- AlCu [C2/m], stoichiometric composition, β = 125°: PBEsol + transition-state theory with r2SCAN vibrations (remark: the same calculation in r2SCAN missed its lab check on diffusion in compounds; leaves out a mechanism that could be faster; a lower path may exist) Ea of Al net-transport diffusivity (not tracer) at 300 °C, ∥ c 2.00 eV, log10 of the mass-transport (non-tracer) diffusion coefficient of Al along the c axis in cm²/s at 100 °C -27.0, log10 of the mass-transport (non-tracer) diffusion coefficient of Al along the c axis in cm²/s at 300 °C -17.7, log10 of the mass-transport (non-tracer) diffusion coefficient of Al along the c axis in cm²/s at 400 °C -15.0
- Ge(110) with H termination away from the reaction site, reaction SiHCl3(g) → SiHCl2* + Cl* (dissociative adsorption) at two bonded surface atoms (bare Ge and bare Ge), slab model with a 1.36 nm² lateral cell: HSE06-D3(BJ)//r2SCAN+rVV10 (remark: r2SCAN+rVV10 missed its lab check on barriers) Ea from the adsorbed state 0.48 eV, ETS − E(separated reactants) -0.05 eV, ΔE‡_rev 1.79 eV, ΔE‡_overall, largest rise from any state to a subsequent one 0.48 eV
- C2 dissociation (C2* → 2 C*) on the mixed N/Ti termination of TiN(100): optB88-vdW//rev-vdW-DF2 (remark: the same calculation in rev-vdW-DF2 missed its lab check) activation energy from the adsorbed reactant 1.72 eV
- bare Mo(110) surface, reaction SiMe2(nOct)(NMe2) → C12H28NSi* + H* (by C-H scission; SiMe2(nOct)(NMe2) = (dimethylamino)dimethyl(octyl)silane), 1.54 nm² of surface per supercell: r2SCAN+rVV10 (remark: this method missed its lab check on barriers; crowded by its periodic images) activation barrier relative to the adsorbed state 0.48 eV, energy of the transition state with respect to the separated reactants -1.66 eV
- the aqueous oxidation of the Si-H bond of Si-H on the dimer of a nine-atom cage cut from Si(100) and capped with H (a cluster model of silicon) by H2O2, 3 further explicit waters, etchant at 1 mol/L, multistep oxidation: ωB97M-V/SMD//B3LYP-D4 (remark: this method missed its lab check) electronic energy of the reactant complex relative to the isolated reactants -25.1 kJ mol⁻¹, relative electronic energy of TS1 (Si–O formation and 2 H transfers, separated reactants taken as zero) 59.5 kJ mol⁻¹, electronic energy of INT (adduct) relative to infinitely separated reactants 51.6 kJ mol⁻¹, electronic energy of the second transition state relative to the separated reactants (H-O forms, Si-H breaks and O-O breaks) 94.9 kJ/mol, ΔEel(separated reactants → product complex) -441.0 kJ mol⁻¹
- α-cristobalite SiO2(101) with 4.9 Q³ silanols/nm², B atom (in C6H19BHfN3O2; bonded to 2 O, and to O of the surface) of the adsorbed product of the step B-O-H* + Hf(NMe2)4 → B-O-Hf(NMe2)3* + HNMe2 (earlier: BCl3 binds at O-H and loses Cl as HCl, then H2O replaces the grafted group's Cl with OH, releasing HCl (twice)), at a coverage of 0.61/nm²: PBEsol ΔSCF on r2SCAN+rVV10 geometries (remark: not checked against measurements; the product may have lower forms; less sure, as electrons probably drifted into a level that the hole pulls down) B 1s core-level shift with respect to B bound to 3 Cl atoms in gaseous BCl3 -1.76 eV
- ruthenium monoaluminide [Pm-3m], free-standing (111) slab, 0.78 nm thick,, 9 atomic planes thick, aluminum outermost on each side: r²SCAN (remark: not checked against measurements) excess energy with respect to bulk at 0 K with metallic aluminum as the reference for surplus atoms 0.422 eV/atom, nominal-area surface energy γ (0 K, excess atoms at the chemical potential of bulk Al metal) 1.97 J m-2
- Cu2O(100) with 5.6 bridging OH per nm² (a model of copper's native oxide) versus amorphous SiO2 with 4.1 OH per nm², initial uptake of tricarbonyl(trimethylenemethane)ruthenium after the inhibitor acetic acid (100 Pa; a full layer wherever it stays), precursor at 10 Pa: transition-state theory on rev-vdW-DF2//r2SCAN+rVV10 (no better than guessing on published processes) (remark: this method missed its lab check on sticking probabilities; first steps on ideal surfaces, not a film's selectivity; one patch of a glass that a learned potential made; the limits are for a further step that takes 1 s or no time; the reference surface relaxed to a lower form; the slab has a lower form; this approach missed its lab check on selectivity; uptake on SiO2 may be too high; uptake on oxidised Cu is rough) lower limit of log10(uptake rate on oxidized Cu / uptake rate on SiO2) at 150 °C -4.6, upper bound on log10(rox-Cu/r_SiO2) at 150 °C -3.3
- gas-phase ion-pair formation e⁻ + AlH(OSiMe3) → Al(OSiMe3)⁺ + H⁻ + e⁻: CCSD(T)//ωB97X-D3(BJ) (remark: not checked against measurements) thermochemical threshold Eth(0 K) 9.29 eV
- gas-phase reaction Si(CH3)3(N(CH3)2) + Si(OH)2(OSiH3)2 → Si(CH3)3(OSi(OH)(OSiH3)2) + HN(CH3)2, second reactant: a molecular model of a geminal silanol; surface modeled: silica: PW6B95-D3(BJ)//ωB97X-D3(BJ) (remark: not checked against measurements) 298 K reaction enthalpy -78.2 kJ mol⁻¹
- reaction N2H4* → 2 NH2* on N-terminated ε-TaN(10-11): rev-vdW-DF2 (remark: this method missed its lab check) activation energy from the adsorbed reactant 0.27 eV, transition-state energy relative to the gas-phase reactant -1.76 eV
- amorphous In-Ga oxide (In:Ga = 1:1), Ga atom (bonded to 4 O; 1.85 Å from the defect) at an O vacancy (charge +2; the missing O was bonded to 1 In and 2 Ga; nearest metals Ga at 1.8 Å, In at 2.3 Å, Ga at 2.7 Å, Ga at 2.8 Å and In at 3.2 Å): r²SCAN (remark: such values missed their lab check; a learned potential made the glass; includes a lasting rearrangement of the glass) ⁷¹Ga C_Q 32.6 MHz, asymmetry ηQ of the quadrupole coupling tensor 0.14